Calculated properties

aqueous ligand substitution [WO(OH)3(H2O)2] + C2H4O2 → [WO(C2H3O2)(OH)2(H2O)2] + H2O, ligand, in any protonation state: acetate; ωB97M-V/C-PCM//B3LYP-D4 with no outer waters (remark: not checked against measurements, and ωB97M-V/SMD's mean absolute error on binding constants is 9.3 log units); log10 of the equilibrium constant at 25 °C 3.1
substitution step from [Ge(OH)5]⁻ to [Ge(C6H5O)(OH)4]⁻ in water (C6H6O consumed, H2O released), ligand, in any protonation state: phenolate; PBE0-D3(BJ)/SMD//B3LYP-D4 with 12 explicit outer waters (remark: not checked against measurements, and ωB97M-V/SMD's mean absolute error on binding constants is 2.5 log units); log10 of the equilibrium constant at 25 °C 0.5
aqueous reaction [WO3(OH)]⁻ + C6H6O → [WO2(C6H5O)(OH)2]⁻, ligand, in any protonation state: phenolate; DLPNO-CCSD(T)/CBS//B3LYP-D4 plus ωB97M-V/SMD solvation with no outer waters (remark: not checked against measurements, and ωB97M-V/SMD's mean absolute error on binding constants is 9.3 log units); log10 of the equilibrium constant at 25 °C -5.1
aqueous ligand substitution [RuO(OH)4] + C2H5NO2 → [RuO3(C2H5NO2)(H2O)] + H2O, ligand, in any protonation state: glycinate; ωB97M-V/C-PCM//B3LYP-D4 with no outer waters (remark: not checked against measurements, and ωB97M-V/SMD's mean absolute error on binding constants is 9.3 log units); log10 of the equilibrium constant at 25 °C 0.0
the aqueous equilibrium [MoO2(C2O4)(OH)(H2O)]⁻ + C2H2O4 ⇌ [MoO2(C2H2O4)(C2O4)(OH)]⁻ + H2O, ligand, in any protonation state: oxalate; ωB97M-V/SMD//B3LYP-D4 with no outer waters (remark: not checked against measurements, and ωB97M-V/SMD's mean absolute error on binding constants is 9.3 log units); log10 of the equilibrium constant at 25 °C -2.0; standard Gibbs energy of reaction at 25 °C 11.7 kJ/mol
conversion of [CrO2(OH)2] to [CrO2(C3H3O4)(OH)(H2O)] by uptake of one C3H4O4 molecule in water, ligand, in any protonation state: malonate; ωB97M-V/SMD//B3LYP-D4 with 12 explicit outer waters (remark: not checked against measurements, and ωB97M-V/SMD's mean absolute error on binding constants is 2.5 log units; a species often fell apart among outer waters; a species may have a lower form); log10 of the equilibrium constant at 25 °C -6.5; standard Gibbs energy of reaction at 25 °C 37.3 kJ/mol
aqueous complexation reaction [TiO(OH)4]²⁻ + C2H6O2 = [TiO(C2H4O2)(OH)2]²⁻ + 2 H2O, ligand, in any protonation state: ethylene glycol; LC-ωPBE-D3(BJ)/SMD//B3LYP-D4 with no outer waters (remark: not checked against measurements, and ωB97M-V/SMD's mean absolute error on binding constants is 9.3 log units); log10 of the equilibrium constant at 25 °C 2.6
aqueous ligand substitution [B(H3SiO4)(OH)2] + H4SiO4 → [B(H3SiO4)2(OH)] + H2O, ligand, in any protonation state: silicate; ωB97M-V/SMD//B3LYP-D4 with 12 explicit outer waters plus a DLPNO-CCSD(T) correction found without them (remark: not checked against measurements, and ωB97M-V/SMD's mean absolute error on binding constants is 2.5 log units); log10 of the equilibrium constant at 25 °C -2.2
aqueous ligand substitution [Pt(NH3)(OH)4(H2O)] + NH3 → [Pt(NH3)2(OH)4] + H2O; PBE0-D3(BJ)/SMD//B3LYP-D4 with 12 explicit outer waters (remark: not checked against measurements, and ωB97M-V/SMD's mean absolute error on binding constants is 2.5 log units); log10 of the equilibrium constant at 25 °C 9.8
reaction [TiO(C2H5NO2)(H2O)4]²⁺ + C2H5NO2 ⇌ [TiO(C2H5NO2)2(H2O)3]²⁺ + H2O in aqueous solution, ligand, in any protonation state: glycinate; ωB97M-V/SMD//B3LYP-D4 with no outer waters (remark: not checked against measurements, and ωB97M-V/SMD's mean absolute error on binding constants is 9.3 log units); log10 of the equilibrium constant at 25 °C 7.5; standard Gibbs energy of reaction at 25 °C -42.8 kJ/mol
the aqueous equilibrium [Hf(OH)4(H2O)2] + C4H6O5 ⇌ [Hf(C4H3O5)(OH)(H2O)3] + 2 H2O, ligand, in any protonation state: L-malate; PBE0-D3(BJ)/SMD//B3LYP-D4 with 12 explicit outer waters (remark: not checked against measurements, and ωB97M-V/SMD's mean absolute error on binding constants is 2.5 log units); log10 of the equilibrium constant at 25 °C 11.9
[WO(OH)3(H2O)2](aq) + C3H4O4 ⇌ [WO(C3H2O4)(OH)(H2O)2](aq) + 2 H2O, ligand, in any protonation state: malonate; ωB97M-V/C-PCM//B3LYP-D4 with no outer waters (remark: not checked against measurements, and ωB97M-V/SMD's mean absolute error on binding constants is 9.3 log units); log10 of the equilibrium constant at 25 °C 5.6
aqueous complexation reaction [Hf(OH)6]²⁻ + C2H4O3 = [Hf(C2H2O3)(OH)4]²⁻ + 2 H2O, ligand, in any protonation state: glycolate; PBE0-D3(BJ)/SMD//B3LYP-D4 with 12 explicit outer waters (remark: not checked against measurements, and ωB97M-V/SMD's mean absolute error on binding constants is 2.5 log units; a structure keeps a stray imaginary mode); log10 of the equilibrium constant at 25 °C 11.6
aqueous ligand substitution [MoO(OH)3(H2O)] + C2H5NO2 → [MoO(C2H4NO2)(OH)2(H2O)] + H2O, ligand, in any protonation state: glycinate; r2SCAN-D4/SMD//B3LYP-D4 with 12 explicit outer waters (remark: not checked against measurements, and ωB97M-V/SMD's mean absolute error on binding constants is 2.5 log units); log10 of the equilibrium constant at 25 °C -0.5